Calculated properties

When Mn2CoNi9 [#123] is calculated with r²SCAN, the volume is 11 A^3/atom.